First-principles data

Within LDA, MgHgO2 (R-3m) is found to have a harmonic average of the effective mass of holes over crystal directions of 1.264 m0, a C11 of 154.8 GPa, a C12 of 59.28 GPa, a C13 of 73.57 GPa and a C33 of 451.6 GPa.
Within HSE06, AlHg2AgSe2S2 (Cm, no. 8) is found to have a mean atomic volume of 25.7 Å³/atom.
Within HSEsol, Ti3Pt4 (I4/mmm) (+1.6% uniaxial strain along [100], other dimensions held) is found to have a N(E) within ~0.2 eV of EF of 0.482 states/eV per atom, an E_strain of 3.155 meV per atom and a uniaxial stress (tension positive) of 4.121 GPa.
AlGa3PN3 (Pm, no. 6) (-1.6% [100] uniaxial strain) was studied in PBEsol, where its lowest optical phonon frequency at Γ (imaginary shown as negative) equals 87.72 1/cm.
Ru4GeSi3 (R3, no. 146) (pressure: 8 GPa) was studied in r²SCAN, where its calculated minimum vertical band gap equals 0.366 eV.
Mn2MgSe2Te (Imm2, no. 44) was studied in r2SCAN+rVV10 (remark: not the ground state), where its ΔHf equals -0.93 eV/atom.
ZnInYLa (F-43m, no. 216) was studied in PBEsol, where its N(E) within ~0.2 eV of EF equals 0.907 states/eV per atom and its average Fermi velocity equals 2.538 10⁵ m/s.
Within HSE06, SrGe4Se5 (Immm) is found to have a calculated band gap of 0.96 eV.